Calculated properties

Crystal	Symmetry	Theory	Result
trigonal Cs$_{2}$PoO$_{3}$	P321	r²SCAN + SOC	valence-band spin splitting Δ$_{v}$ 2 meV; SOC-induced conduction-band spin splitting 0.00 meV
triclinic C$_{14}$H$_{16}$MgN$_{2}$O$_{12}$	P-1	r²SCAN+rVV10	average volume of nitrogen atoms by Bader partitioning 6.3 Å^3; average volume of hydrogen atoms by Bader partitioning 3.9 Å^3; average volume of magnesium atoms by Bader partitioning 4.6 Å^3; average volume of carbon atoms by Bader partitioning 10.0 Å^3; average volume of oxygen atoms by Bader partitioning 16.2 Å^3
RbLiPbF6	P-31c	r2SCAN	electron occupation of the 2p subshell per fluorine atom 5.6; occupied F 2p band center relative to the valence band maximum -0.81 eV
orthorhombic Pt$_{5}$Rh$_{6}$Ru	Immm	r2SCAN	R(450 nm) 76 %; R(550 nm) 79 %; R(633 nm) 81 %; R(650 nm) 81 %
orthorhombic VZr$_{11}$O$_{24}$	Pmm2	r²SCAN+U	J$_{s}$ 0.029 T
hexagonal In$_{3}$Au$_{2}$Y$_{3}$	P-62m	r2SCAN	average volume of yttrium atoms by Bader partitioning 16.1 Å^3; average volume of gold atoms by Bader partitioning 29.1 Å^3; average volume of indium atoms by Bader partitioning 29.2 Å^3
orthorhombic GaYbCsS$_{3}$	Cmcm	r²SCAN+rVV10	D(E$_{F}$) 0.55 per eV per atom
Pb5Te4Se	I4/mmm	r²SCAN+rVV10 shifted to the HSE06 gap	refractive index perpendicular to the c axis at 589 nm 7.51; real part of the refractive index for E ∥ c at 589 nm 7.50
tetragonal Ru$_{5}$FeTi$_{4}$	P4/mmm	r2SCAN	worst-axis resistivity scaling figure of merit ρ$_{0}$ × λ 44.2 ×10⁻¹⁶ Ω m²
LiInGeO4	Pnma	r2SCAN	r2SCAN E$_{g}$ w/o SOC 3.17 eV
AgMnAs2O7	C2	r²SCAN+U	C$_{44}$ 21.5 GPa; C$_{55}$ 65.7 GPa; C$_{66}$ 15.3 GPa; C$_{15}$ -8.0 GPa; C$_{25}$ 27.0 GPa; C$_{35}$ 13.5 GPa
Hf2Zr6Pd3Ag	P4/mmm	r2SCAN	interband contribution to ε$_{2}$ at 3 eV 15; interband contribution to ε$_{2}$ at 5 eV 11